DFT results

When AlInSc2N4 (space group P2/m, #10) (under biaxial strain of -2% in the (010) plane) is calculated with GGA-PBE (remark: doubtful), the hole mass (harmonic mean over directions) is 0.459 m_e. We ran GGA-PBE on Al4InP5 (space group R3m, #160) (uniaxial [0001] strain of -2%) and found that its hole mass (harmonic mean over directions) is 0.379 m_e, its energy relative to the unstrained cell is 3.807 meV/atom and its uniaxial stress, positive in tension is -2.762 GPa. We ran r2SCAN+D3(BJ) on SI2 (space group P4_2/mnm, #136) and found that its hole mass (harmonic mean over directions) is 1.057 m_e, its elastic constant C11 is 11.15 GPa, its elastic constant C12 is 12.42 GPa, its elastic constant C13 is 3.23 GPa and its elastic constant C33 is 66.61 GPa. When W4S7Se (space group Cm, #8) is calculated with GFN1-xTB (tight binding), the hole mass (harmonic mean over directions) is 0.676 m_e. When MoWSe4 (space group P-3m1, #164) (pressurized to 1.5 GPa) is calculated with GFN1-xTB (tight binding), the hole mass (harmonic mean over directions) is 0.698 m_e. We ran GGA-PBEsol on NaCuH2O2 (space group C2) and found that its hole mass (harmonic mean over directions) is 2.696 m_e. We ran r2SCAN meta-GGA on SnGe3O8 (space group P2, #3) (uniaxial [001] strain of +2%) (remark: doubtful) and found that its hole mass (harmonic mean over directions) is 2.021 m_e. When MnCs2Se2 (space group Ibam, #72) is calculated with GGA-PBEsol (remark: doubtful), the hole mass (harmonic mean over directions) is 1.338 m_e.